BaCdO2 (space group P4/mmm) by hybrid DFT (HSE06) -> calculated band gap 0.0 eV
AuLaS (space group P4/nmm, No. 129) by r2SCAN+rVV10 -> calculated band gap 0.0 eV
Ag3GaI4 (space group P2, No. 3) by r2SCAN+rVV10 -> calculated band gap 0.0 eV
NbO8Ta2 (space group P-1, No. 2) by DFT (r2SCAN) -> calculated band gap 2.8 eV
CGa7 (space group P21/c, No. 14) by DFT (r2SCAN) -> calculated band gap 0.0 eV
CsF4Pd (space group C2/c, No. 15) by hybrid DFT (HSE06) -> calculated band gap 1.9 eV
N4Sr2TiZn2 (space group Pbcn, No. 60) by DFT (r2SCAN) -> calculated band gap 2.5 eV
In2N3W2 (space group P63/mmc, No. 194), NM calculation by DFT (r2SCAN) -> calculated band gap 0.0 eV
HgMg2O3 (space group R-3m, No. 166) by r2SCAN+rVV10 -> calculated band gap 2.1 eV
AgAsO3 (space group C2/c, No. 15) by DFT (r2SCAN) -> calculated band gap 1.1 eV
O3SrZr (space group C2/c, No. 15) by DD-r2SCANH with spin-orbit coupling -> calculated band gap 6.7 eV
Ca2Ge3O8 (space group R-3m, No. 166) by r2SCANh -> calculated band gap 4.4 eV